Computed values

| Compound | Space group | System | Theory | Remark | Result |
|---|---|---|---|---|---|
| Ti5NbC2N4 | P3m1 | neutral C vacancy (site 2 of 2), 48-atom cell | r2SCAN+D3(BJ)-ATM | doubtful: the cells may differ in a second way, such as a distortion that only some of them made, so their differences needn't come from the stated change | N(E) within ~0.4 eV of E_F 0.349 states/eV per atom |
| Sc2CoAl3 | P63/mmc | neutral Al-on-Co antisite, 36-atom cell | HSE12s | - | N(E) within ~0.4 eV of E_F 0.441 states/eV per atom |
| monoclinic BaSr2Ag3O6 | C2/m | - | AM05 | - | N(E) within ~0.4 eV of E_F 0.191 states/eV per atom |
| tetragonal CaRh2GeP | I4mm | neutral P-on-Ge antisite (P_{Ge}), 25 atoms per supercell | hybrid DFT (HSE06) | - | N(E) within ~0.4 eV of E_F 0.364 states/eV per atom |
| triclinic Au2Ag8InSn | P-1 | - | DFT-PBEsol | - | N(E) within ~0.4 eV of E_F 0.289 states/eV per atom; energy relative to the composition-weighted average of AuAg4In and AuAg4Sn in their C2/m forms 0.353 meV atom⁻¹ |
| cubic TiTaNbIr | F-43m | neutral Ti monovacancy (V_{Ti}), 32 atoms per supercell | DFT-PBEsol | - | N(E) within ~0.4 eV of E_F 0.822 states/eV per atom |
| rhombohedral ordered Hf0.5Zr0.25Ti0.25N | R-3m | Mo substitutional on Hf (Mo_{Hf}), sublattice concentration 1/8 | HISS | - | N(E) within ~0.4 eV of E_F 0.271 states/eV per atom |
| monoclinic Ca3Mg3In8 | C2/m | neutral Ca monovacancy (V_{Ca}) (17-fold site), 28 atoms per supercell | DFT (r2SCAN) | - | N(E) within ~0.4 eV of E_F 0.326 states/eV per atom |
| tetragonal PdAl5 | I4/mcm | neutral Pd monovacancy (V_{Pd}), 48 atoms per supercell | DFT (LDA) | - | N(E) within ~0.4 eV of E_F 0.303 states/eV per atom |
| gamma-MoC | P-6m2 | Hf substitutional on Mo (Hf_{Mo}), sublattice concentration 1/18 | DFT-PBEsol | - | N(E) within ~0.4 eV of E_F 0.300 states/eV per atom |
| triclinic Ag7Al3 | P-1 | - | vdW-DF2 | - | N(E) within ~0.4 eV of E_F 0.272 states/eV per atom |
| TiMo2Ge6 | C222 | neutral Ge vacancy (next to 5 Ge, 2 Mo and 3 Ti), 36-atom cell | HSEsol | - | N(E) within ~0.4 eV of E_F 0.297 states/eV per atom |